Computed values

PET-OMat-S (machine-learned potential) run on TaZr2C2N [I4/mmm, tetragonal], Sn_{Zr} center, on 1 of 10 sublattice sites finished: ΔE_sub = 5.8 eV
PBEsol run on AlIn3PAs3 [P3m1, trigonal], Sn_{In} center (site 3 of 3), on 1 of 12 sublattice sites finished: ΔE_sub = 0.9 eV